DFT results

formula & case & functional & remark & result \\
\hline
hydroxylated α-cristobalite SiO$_{2}$(101) with 4.9 single silanols per nm² & reaction O-Sn(NMe2)3* + OH → O-Sn(NMe2)2(OH)* + NMe2 (ligand's substitution by a radical; following O-H* + Sn(NMe2)4 → O-Sn(NMe2)3* + HNMe2; the grafted Sn is bonded to one O of the surface), 1.63 nm² cell & transition-state theory on HSE06-D3(BJ)//r2SCAN+rVV10 & not checked against measurements; an electron probably moves on adsorption; the products lie above the transition state; the saddle may be that of another motion; the surface has already gained unpaired spins & log10 of the rate constant of crossing the barrier in s⁻¹ (from the adsorbed state, 100 °C) 9.1; log10 of the rate constant of crossing the barrier in s⁻¹ (from the adsorbed state, 200 °C) 9.8; log10 of the rate constant of crossing the barrier in s⁻¹ (from the adsorbed state, 300 °C) 10.3; log10 of the rate constant of crossing the barrier in s⁻¹ (from the adsorbed state, 400 °C) 10.6 \\
β-Si$_{3}$N$_{4}$(0001), surface coverage 6.0 NH$_{2}$ nm⁻² and 6.0 NH nm⁻² & reaction N-GaEt2* + NH3 → N-GaEt(NH2)* + C2H6 (co-reactant's ligand exchange; following N-H* + GaEt3 → N-GaEt2* + C2H6; the grafted Ga is bonded to one N and one NH2 of the surface), 1.50 nm² cell & transition-state theory on HSE06-D3(BJ)//r2SCAN+rVV10 & r2SCAN+rVV10 missed its lab check on barriers & log10 of the rate constant of crossing the barrier in s⁻¹ (from the adsorbed state, 300 °C) 0.1; log10 of the rate constant of crossing the barrier in s⁻¹ (from the adsorbed state, 400 °C) 2.1 \\